Computed values

With HSE06 on r²SCAN geometries, we obtain for a Ga atom (bonded to 5 O; 2.83 Å from the defect) at interstitial H (charge +1; as a hydroxyl; nearest metals Zn at 2.4 Å, Ga at 2.5 Å, Ga at 2.8 Å, Ga at 2.8 Å and Ga at 2.9 Å) in amorphous Ga-Zn-O with Ga:Zn = 2:1 (remark: such values missed their lab check; a learned potential made the glass; includes a lasting rearrangement of the glass; the sign means little, as η is near 1) a quadrupole interaction constant C_Q of the ⁷¹Ga nucleus of 16.9 MHz.
Calculations on a Ga atom (bonded to 4 O at 1.83 to 1.91 Å) in amorphous Ga-Zn-O with Ga:Zn = 1:5 (melt-quench model no. 6, without defects) with HSE06 on r²SCAN geometries (remark: such values missed their lab check; a learned potential made the glass) yield a quadrupole interaction constant C_Q of the ⁷¹Ga nucleus of 7.7 MHz.
With HSE06 on r²SCAN geometries, we obtain for a Ga atom (bonded to 5 O; 3.52 Å from the defect) at an O vacancy with one H 3.6 Å away (charge -1; as H on metal; the missing O was bonded to 4 Zn; the metals nearest to the vacant site are Zn at 1.6 Å, In at 1.6 Å, Zn at 1.9 Å, Zn at 3.3 Å and Zn at 3.5 Å) in a-InGaZnO (In:Ga:Zn = 1:3:6) (remark: such values missed their lab check; a learned potential made the glass; metals trap two of the electrons, and in HSE06 such forms are almost never as stable as charge +1) a quadrupole interaction constant C_Q of the ⁷¹Ga nucleus of 10.0 MHz.
Calculations on a Ga atom (bonded to 5 O; 3.59 Å from the defect) at interstitial H (charge +1; as a hydroxyl; nearest metals Ga at 2.3 Å, Ga at 2.6 Å, In at 2.8 Å, Zn at 2.9 Å and In at 3.0 Å) in amorphous InGaZnO4 quenched at 3 K/ps with LAK on r²SCAN geometries (remark: such values missed their lab check; a learned potential made the glass; includes a lasting rearrangement of the glass) yield a quadrupole interaction constant C_Q of the ⁷¹Ga nucleus of -2.3 MHz.
With HSE06 on r²SCAN geometries, we obtain for a Ga atom (bonded to 5 O; 3.15 Å from the defect) at an O vacancy holding two H (charge +2; as one H on metal and a hydroxyl; the missing O was bonded to 3 Ga; nearest metals Ga at 1.6 Å, Ga at 2.6 Å, Ga at 3.0 Å, Ga at 3.3 Å and Ga at 3.3 Å) in amorphous Ga-Zn oxide (Ga:Zn = 5:1) (remark: such values missed their lab check; a learned potential made the glass; the sign means little, as η is near 1) a quadrupole interaction constant C_Q of the ⁷¹Ga nucleus of 9.5 MHz.
With HSE06 on r²SCAN geometries, we obtain for a Ga atom (bonded to 4 O; 3.37 Å from the defect) at interstitial H (charge -1; as a hydroxyl; nearest metals Ga at 2.3 Å, Zn at 2.4 Å, Zn at 2.6 Å, Zn at 2.7 Å and Zn at 2.9 Å) in amorphous Ga-Zn-O with Ga:Zn = 1:1 (remark: such values missed their lab check; a learned potential made the glass; metals trap two of the electrons; the sign means little, as η is near 1) a quadrupole interaction constant C_Q of the ⁷¹Ga nucleus of 8.8 MHz.
With DFT (r2SCAN), we obtain for a Ga atom (bonded to 4 O; 2.74 Å from the defect) at interstitial H (charge +1; as a hydroxyl; nearest metals In at 2.6 Å, In at 2.6 Å, Ga at 2.6 Å, Ga at 2.7 Å and In at 3.0 Å) in amorphous In-Ga-Zn oxide (In:Ga:Zn = 3:2:1) (remark: such values missed their lab check; a learned potential made the glass) a quadrupole interaction constant C_Q of the ⁷¹Ga nucleus of 8.8 MHz and a quadrupolar asymmetry of 0.49.
Calculations on a Ga atom (bonded to 4 O at 1.82 to 1.89 Å) (the highest in coupling of 4 such) in Ga2O3 in the amorphous state (melt-quench model no. 8, without defects) with DFT (r2SCAN) (remark: such values missed their lab check; a learned potential made the glass) yield a quadrupole interaction constant C_Q of the ⁷¹Ga nucleus of 18.5 MHz and a quadrupolar asymmetry of 0.42.
Calculations on a Ga atom (bonded to 4 O at 1.81 to 1.86 Å) in amorphous In-Ga oxide (In:Ga = 1:2) (defect-free, quenched sample 7) with HSE06 on r²SCAN geometries (remark: such values missed their lab check; a learned potential made the glass; the sign means little, as η is near 1) yield a quadrupole interaction constant C_Q of the ⁷¹Ga nucleus of 11.9 MHz.
With LAK on r²SCAN geometries, we obtain for a Ga atom (bonded to 4 O; 2.93 Å from the defect) at an O vacancy (charge +2; the missing O was bonded to 1 In and 2 Ga; nearest metals Ga at 1.8 Å, In at 1.9 Å, Ga at 2.9 Å, Ga at 3.2 Å and In at 3.7 Å) in amorphous In-Ga-O with In:Ga = 1:1 (remark: such values missed their lab check; a learned potential made the glass) a quadrupole interaction constant C_Q of the ⁷¹Ga nucleus of -13.4 MHz.
Calculations on a Ga atom (bonded to 5 O; 3.14 Å from the defect) at interstitial H (charge -1; as H on metal; nearest metals Ga at 1.5 Å, Zn at 2.3 Å, Ga at 3.1 Å, Ga at 3.2 Å and Ga at 3.2 Å) in amorphous In-Ga-Zn oxide (In:Ga:Zn = 1:2:1) with LAK on r²SCAN geometries (remark: such values missed their lab check; a learned potential made the glass; usually not the lowest form at this charge) yield a quadrupole interaction constant C_Q of the ⁷¹Ga nucleus of 11.1 MHz.
Calculations on a Ga atom (bonded to 4 O; to 5 O without the defect; 2.37 Å from the defect) at an O vacancy (charge +2; the missing O was bonded to 3 In and 1 Ga; nearest metals In at 2.2 Å, In at 2.3 Å, Ga at 2.4 Å, In at 2.5 Å and In at 3.3 Å) in a-InGaZnO (In:Ga:Zn = 2:1:1) with HSE06 on r²SCAN geometries (remark: such values missed their lab check; a learned potential made the glass; the sign means little, as η is near 1) yield a quadrupole interaction constant C_Q of the ⁷¹Ga nucleus of -14.9 MHz.
With DFT (r2SCAN), we obtain for a Ga atom (bonded to 5 O at 1.84 to 2.03 Å) in a-InGaZnO (In:Ga:Zn = 1:4:1) (melt-quench model no. 4, without defects) (remark: such values missed their lab check; a learned potential made the glass) a quadrupole interaction constant C_Q of the ⁷¹Ga nucleus of -8.2 MHz and a quadrupolar asymmetry of 0.24.
With DFT (r2SCAN), we obtain for a Ga atom (bonded to 4 O at 1.79 to 1.89 Å) in amorphous In-Ga-O with In:Ga = 1:5 (melt-quench model no. 4, without defects) (remark: such values missed their lab check; a learned potential made the glass) a quadrupole interaction constant C_Q of the ⁷¹Ga nucleus of 19.0 MHz and a quadrupolar asymmetry of 0.52.
Calculations on a Ga atom (bonded to 4 O; 3.55 Å from the defect) at an O vacancy (charge 0; the missing O was bonded to 1 Ga and 2 Zn; nearest metals Zn at 1.6 Å, Ga at 1.6 Å, Zn at 2.1 Å, Zn at 3.3 Å and Ga at 3.3 Å) in a-InGaZnO (In:Ga:Zn = 1:1:2) with DFT (r2SCAN) (remark: such values missed their lab check; a learned potential made the glass; includes a lasting rearrangement of the glass) yield a quadrupole interaction constant C_Q of the ⁷¹Ga nucleus of -19.9 MHz and a quadrupolar asymmetry of 0.31.
With DFT (r2SCAN), we obtain for a Ga atom (bonded to 4 O; 2.89 Å from the defect) at an O vacancy (charge 0; the missing O was bonded to 4 In; nearest metals In at 1.7 Å, In at 2.3 Å, In at 2.6 Å, In at 2.7 Å and Ga at 2.9 Å) in amorphous In-Ga-O with In:Ga = 3:1 (remark: such values missed their lab check; a learned potential made the glass; it may ionize in a larger cell) a quadrupole interaction constant C_Q of the ⁷¹Ga nucleus of 21.7 MHz and a quadrupolar asymmetry of 0.26.
Calculations on a Ga atom (with a share of the trapped electrons; neighbours O at 1.89, 1.91 and 1.95 Å; nearest metal In at 2.66 Å; 1.62 Å from the defect) at an O vacancy holding one H (charge -1; as H on metal; the missing O was bonded to 3 In and 1 Ga; nearest metals Ga at 1.6 Å, In at 1.8 Å, In at 2.3 Å, In at 2.7 Å and In at 3.4 Å) in a-InGaZnO (In:Ga:Zn = 3:1:1) with HSE06 on r²SCAN geometries (remark: such values missed their lab check; a learned potential made the glass; metals trap two of the electrons, and in HSE06 such forms are almost never as stable as charge +1) yield a quadrupole interaction constant C_Q of the ⁷¹Ga nucleus of -20.2 MHz and a quadrupolar asymmetry of 0.89.
Calculations on a Ga atom (bonded to 5 O; 3.79 Å from the defect) at interstitial H (charge -1; as H on metal; nearest metals Ga at 1.6 Å, In at 1.9 Å, Ga at 2.9 Å, In at 3.3 Å and Ga at 3.4 Å) in a-InGaZnO (In:Ga:Zn = 2:3:1) with HSE06 on r²SCAN geometries (remark: such values missed their lab check; a learned potential made the glass; usually not the lowest form at this charge; includes a lasting rearrangement of the glass) yield a quadrupole interaction constant C_Q of the ⁷¹Ga nucleus of -9.5 MHz.
Calculations on a Ga atom (bonded to 4 O at 1.84 to 1.89 Å) in amorphous In-Ga oxide (In:Ga = 2:1) (defect-free, quenched sample 3) with HSE06 on r²SCAN geometries (remark: such values missed their lab check; a learned potential made the glass) yield a quadrupole interaction constant C_Q of the ⁷¹Ga nucleus of -10.5 MHz.
With HSE06 on r²SCAN geometries, we obtain for a Ga atom (bonded to 4 O; 3.84 Å from the defect) at an O vacancy (charge 0; the missing O was bonded to 1 Ga and 3 Zn; nearest metals Zn at 1.5 Å, Ga at 1.7 Å, Zn at 2.2 Å, Zn at 2.2 Å and Zn at 3.3 Å) in amorphous Ga-Zn oxide (Ga:Zn = 1:2) (remark: such values missed their lab check; a learned potential made the glass) a quadrupole interaction constant C_Q of the ⁷¹Ga nucleus of 13.7 MHz.
With LAK on r²SCAN geometries, we obtain for a Ga atom (bonded to 4 O; 2.31 Å from the defect) at interstitial H (charge -1; as H on metal; nearest metals In at 1.9 Å, In at 2.1 Å, Ga at 2.3 Å, Ga at 2.6 Å and In at 2.8 Å) in a-InGaZnO (In:Ga:Zn = 10:1:1) (remark: such values missed their lab check; a learned potential made the glass; usually not the lowest form at this charge) a quadrupole interaction constant C_Q of the ⁷¹Ga nucleus of 14.7 MHz.
With HSE06 on r²SCAN geometries, we obtain for a Ga atom (bonded to 5 O and 1 H; to 5 O without the defect; 1.85 Å from the defect) at interstitial H (charge -1; as H on metal; nearest metals Zn at 1.8 Å, Ga at 1.8 Å, Zn at 2.2 Å, Zn at 2.5 Å and Zn at 2.7 Å) in a-InGaZnO (In:Ga:Zn = 1:1:4) (remark: such values missed their lab check; a learned potential made the glass; usually not the lowest form at this charge) a quadrupole interaction constant C_Q of the ⁷¹Ga nucleus of -20.9 MHz.
Calculations on a Ga atom (bonded to 4 O at 1.80 to 1.89 Å) (the 2nd highest in coupling of 3 such) in a-InGaZnO (In:Ga:Zn = 2:1:2) (melt-quench model no. 6, without defects) with DFT (r2SCAN) (remark: such values missed their lab check; a learned potential made the glass; the sign means little, as η is near 1) yield a quadrupole interaction constant C_Q of the ⁷¹Ga nucleus of 15.5 MHz and a quadrupolar asymmetry of 0.97.
With LAK on r²SCAN geometries, we obtain for a Ga atom (bonded to 4 O; 3.66 Å from the defect) at an O vacancy with two H 3.6 and 3.9 Å away (charge +2; as one H on metal and a hydroxyl; the missing O was bonded to 1 In and 3 Zn; the metals nearest to the vacant site are Zn at 1.7 Å, Zn at 2.2 Å, Zn at 2.2 Å, In at 2.5 Å and Zn at 3.0 Å) in a-InGaZnO (In:Ga:Zn = 2:1:3) (remark: such values missed their lab check; a learned potential made the glass; the sign means little, as η is near 1) a quadrupole interaction constant C_Q of the ⁷¹Ga nucleus of -7.9 MHz.